zinc blende GaAs, S_As-Ga_As pair, charge +1, spin 1, about Cs symmetry, nucleus: Ga with 4 Ga at 2.39 to 2.52 Å, part of the defect and with the most spin / PBEsol on HSE06 geometries (remark: the ground state is unsure; the isotropic part lacks core polarization) / isotropic hf interaction constant a of ⁶⁹Ga -17.1 MHz / anisotropic part (A∥ − a_iso)/2 of the ⁶⁹Ga hyperfine interaction -30.0 MHz
alpha-quartz SiO2 (P3221), Al on Si's site next to Ga on Si's site, charge -1, spin 1/2, about C1 symmetry, nucleus: Ga with 4 O at 1.78 to 1.90 Å, part of the defect, 1.9 Å from the atom with the most spin / DD-PBE0 on HSE06 geometries (remark: the isotropic part lacks core polarization) / isotropic hf interaction constant a of ⁶⁹Ga -77.6 MHz / anisotropic part (A∥ − a_iso)/2 of the ⁶⁹Ga hyperfine interaction 1.80 MHz